Computed values

Task: estimate the PBEsol+SOC result for tetragonal Ba₂GeTe₂F₂ (space group P4̄m2, #115).
Answer: computed E_gap 0.47 eV

Task: estimate the HSE06 hybrid DFT result for hexagonal RbICl₂ (space group P6₃/mmc, #194).
Answer: computed E_gap 3.44 eV